formula & case & method & Sb-O distance at the transition state (a bond that the reaction forms) [Å] & H-O distance at the transition state (a bond that the reaction forms) [Å] & H-Br distance at the transition state (a bond that the reaction forms) [Å] & O-H distance at the transition state (a bond that the reaction breaks, shorter of two) [Å] & O-H distance at the transition state (a bond that the reaction breaks, longer of two) [Å] & Sb-Br distance at the transition state (a bond that the reaction breaks) [Å] \\
\hline
α-cristobalite SiO$_2$(101) surface with a single-silanol density of 4.9 nm⁻² & reaction O-SbBr2* + H2O → O-SbBr(OH)* + HBr (co-reactant's ligand exchange; following O-H* + SbBr3 → O-SbBr2* + HBr; the grafted Sb is bonded to one O of the surface), 1.63 nm² simulation cell & r2SCAN+rVV10 & 1.96 & 1.00 & 1.51 & 1.51 & 1.67 & 3.20 \\